Computed values

B3LYP predicts that ordered MgHf₀.₂₅Zr₀.₂₅Ti₀.₅O₃ (space group R3) has a theoretical band gap of 5.34 eV. EV93 predicts that the (112̄0) face of TlLuPo₂ (space group R3̄m) (13.2 Å film) has a theoretical band gap of 1.08 eV. HSE06 hybrid DFT gives Cu₃AgRu₂ (space group Pm) a theoretical band gap of 0.00 eV. HSE06 hybrid DFT predicts that the (1 1 0) face of InRu₃Nb₂ (space group P4/mmm) (4.5 Å film) has a theoretical band gap of 0.00 eV. r2SCAN+D3(BJ)+SOC gives the (1 0 0) face of SnAlZn₂Ba (space group I4mm) (11.5 Å film) a theoretical band gap of 0.00 eV. HSE06 hybrid DFT predicts that MoHf₄Ge₃ (space group I4/mcm) has a theoretical band gap of 0.00 eV. HSE06 hybrid DFT predicts that the (0 1 0) face of Ca₅SrO₆ (space group C2/m) (15.4 Å film) has a theoretical band gap of 3.32 eV. PBEsol+DMFT predicts that Ta₂CrZrC₄ (space group C2/m) has a theoretical band gap of 0.00 eV. HISS gives Al₄Ni₂Ru₃Nb (space group Amm2) a theoretical band gap of 0.00 eV. HSE06 hybrid DFT predicts that a film, in (101̄0) orientation, of SnPtSc (about 8 Å thick, with Ni for the outermost Pt) has a theoretical band gap of 0.00 eV. BEEF-vdW gives MoBaF₆ (space group R3̄m) a theoretical band gap of 0.00 eV. r2SCAN meta-GGA predicts that the (100) surface of La3Ni2Ge2 (space group Immm) (6.4 Å film) has a theoretical band gap of 0.00 eV.